Simulation summary

According to r²SCAN+rVV10, a bilayer of GaSe-type In2SeTe (Te-In-In-Se from the bottom) on GaSe-type In2SeTe (Se-In-In-Te from the bottom) with its upper layer shifted 7/12 of the cell's long diagonal from AbbA AccA stacking (sites lettered from the bottom, anions in capitals, AbbA BaaB is at 1/3) (remark: not checked against measurements) has a relative stacking energy (reference: AbbA BaaB) of 17.85 meV per unit cell and a vertical separation between the closest atomic planes of neighboring layers of 3.520 angstrom.
According to DFT (r2SCAN), trimolybdenum silicide in Pm-3n, No. 223 (structure type Cr3Si, shear plane (011), shear direction [100], other σij = 0) has a strain along the plane normal under 1.4% shear of 0.0 %, a strain along the plane normal under 3.5% shear of 0.0 %, a strain along the plane normal under 7% shear of 0.2 %, a strain along the plane normal under 10.5% shear of 0.4 %, a strain along the plane normal under 14% shear of 0.7 % and a strain along the plane normal under 17.5% shear of 1.1 %.
According to HSE06 on r²SCAN geometries, ZnTe (F-43m) with N on 6.25% of the Te sites (1.1×10²¹ cm⁻³) (periodic array of neutral dopants, at the undoped r2SCAN+rVV10 lattice, no spin-orbit coupling) (remark: not checked against measurements) has a p/NA of 1 and a theoretical undoped host band gap of 2.283 eV.
At the LAK on r²SCAN geometries level, an In atom (bonded to 6 O; 3.90 Å from the defect) at interstitial H (charge -1; as H on metal; nearest metals In at 1.7 Å, Ga at 2.7 Å, In at 2.8 Å, Ga at 2.8 Å and Ga at 3.4 Å) in amorphous In-Ga oxide (In:Ga = 1:1) (remark: such values missed their lab check, which had only other elements; a learned potential made the glass; usually not the lowest form at this charge) shows a nuclear quadrupole interaction constant C_Q(¹¹⁵In) of 131 MHz.
According to DFT (r2SCAN), the S(Si)-Cl(i) associate in silicon-I (charge 0, Cs symmetry, atom: the defect's S, with 2 Si as neighbours) has a highest single-atom vibrational wavenumber with all other atoms frozen of 374 1/cm, a single-atom vibrational frequency along the axis of intermediate stiffness with all other atoms frozen of 262 1/cm, a ν̃_E (softest axis, all other atoms fixed) of 198 1/cm and an ωE (stiffest axis, all other atoms clamped, 64-site cell, 1 k-point) of 375 1/cm.
According to TASK on r²SCAN+rVV10 geometries, 2H-MoS2:Re (P63/mmc, [Re] = 7.7×10²⁰ cm⁻³, 4.17% of Mo sites) (bulk layered host at its undoped r2SCAN+rVV10 lattice constants, regularly spaced neutral dopants, without spin-orbit effects) (remark: not checked against measurements) has a ΔE of the lowest split CBM level (doped minus undoped) of -0.078 eV, a lowest-sublevel spectral weight of the split conduction band minimum (CBM) of 52 %, a ΔE of the second-lowest split CBM level (doped minus undoped) of -0.013 eV and an unfolded spectral weight of the second-lowest component of the split conduction band minimum of 44 %.
According to r²SCAN on HSE06 geometries, the Ca(Zr)-Ti(Zr) associate in monoclinic zirconium dioxide (charge -1, spin 1/2, about C1 symmetry, nucleus: Ti with 6 O at 1.84 to 2.15 Å, part of the defect, 2.83 Å from the atom with the most spin) (remark: not checked against measurements; this charge is never the stable one) has a CQ(⁴⁷Ti) of -18.8 MHz.
At the DFT (r2SCAN) level, the B(Ge)-O(i) associate in zinc-blende Si0.5Ge0.5 (an ordered alloy, charge -1, Cs symmetry, local vibrational mode: the 11th highest of 11, in a phonon gap) (remark: its lab check passed, but had no case like this) shows a mode frequency (harmonic) of 281 1/cm, a harmonic vibrational frequency with ¹⁸O substituted for ¹⁶O at the defect O atom of 279 1/cm, a harmonic wavenumber ν̃ after ¹¹B → ¹⁰B isotope substitution of the defect boron atom of 283 1/cm and a wavenumber ν̃ in the harmonic approximation (Si-30 replacing one Si-28 atom 1.59 Å away from the defect's O) of 279 1/cm.
At the DFT (r2SCAN) level, an O atom (bonded to 2 In and 1 Ga at 2.00 to 2.10 Å) in amorphous In-Ga oxide (In:Ga = 1:2) (defect-free, quenched sample 6) (remark: such values missed their lab check; a learned potential made the glass) shows a ¹⁷O quadrupole coupling constant (C_Q) of -3.71 MHz and an asymmetry parameter of the nuclear quadrupole interaction of 0.60.
At the DD-PBE0 level, the fluorine-on-oxygen substitutional defect in amorphous indium-gallium-zinc oxide (In:Ga:Zn molar ratio of 2:3:1) (site-averaged) (remark: a learned potential made the glass; not checked against measurements; some of its traps are shallow in r2SCAN, and may ionise in a larger cell) shows a (-1/+1) charge transition level below the CBM of -0.28 eV.
According to r²SCAN with half a core hole, an O atom (neighbours Ga at 1.82 Å (which has 4 O), Ga at 1.88 Å (4 O), In at 2.28 Å (6 O); 2.59 Å from the defect) at an O vacancy (charge 0; the missing O was bonded to 2 In and 1 Ga; nearest metals In at 1.7 Å, In at 2.1 Å, Ga at 2.4 Å, Ga at 3.1 Å and Ga at 3.4 Å) in amorphous InGaZnO4 quenched at 270 K/ps (1 eV broadening, energies calibrated against the measured ZnO peak) (remark: not checked against measurements; a learned potential made the glass; the structure isn't a minimum in HSE06) has a X-ray absorption cross-section σ at O K-edge peak 1 of 3 of 1.26 Mb, a maximum cross-section σ_max of O K-edge absorption peak 2 of 3 of 1.30 Mb and an O K-edge XAS peak height (absolute cross section, 3rd of 3 peaks) of 0.39 Mb.
According to DFT (r2SCAN), an O vacancy near the interface of HfO2 on Ga-terminated GaAs(001) (0.1 Å into the GaAs from interface 1, the upper cation-terminated (001) face of GaAs against HfO2, total charge 0, reaction: the O vacancy + H2 → 2 H on its cations) (remark: one path at one site in one model; not checked against measurements) has an activation energy of the forward reaction of 1.45 eV.
At the HISS + one-dimensional multiphonon theory with HSE06 coupling level, the Ag(Zn)-V(O) associate in wurtzite zinc(II) oxide (total magnetization (μB): 0 for q = +1, 1 for q = 0) (remark: one charge is never the lowest (negative U); from an extrapolated curve; near or past the s-wave limit, so it only shows fast capture; such values missed their lab check badly, and real capture can be far faster) shows an electron capture cross-section σn at room temperature via direct multiphonon emission, defect charge q = +1 before capture of 2.8e-12 cm².
According to hybrid DFT (HSE06), the C(O)-Mg(Hf) associate in hafnia in Pca2_1, No. 29 (charge +1, spin 1/2, on the O site with 3 Hf at a mean 2.10 Å, about C1 symmetry, nucleus: Mg with 6 O at 1.96 to 2.34 Å and 1 C at 2.22 Å, part of the defect, 2.22 Å from the atom with the most spin) (remark: the electron may be partly the host's own; the sign means little, as η is near 1) has a ²⁵Mg quadrupolar coupling constant CQ of -8.40 MHz and a nuclear quadrupole coupling asymmetry η of 0.97.
At the optB86b-vdW level, a bilayer of SnSSe (Se-Sn-S from the bottom) on HfSe2 in AbC CbA stacking (sites lettered from the bottom, anions in capitals, strained to a common lattice) (remark: not checked against measurements; sensitive to the choice of valence shells) shows a total energy minus that of the AbC AcB-stacked structure of 79.05 meV per unit cell and a vertical separation between the closest atomic planes of neighboring layers of 3.659 angstrom.
According to RPBE//rev-vdW-DF2, the reaction SiF* → F* + Si* on Si-terminated tetragonal WSi2(112) precovered with 4.8 Cl per nm² (slab cell with a surface area of 1.24 nm²) (remark: not checked against measurements; the surface itself rearranges; the layer rearranges into a higher form than its reference, and a lower one may exist) has a ΔE of reaction with adsorbates at infinite separation of 0.42 eV.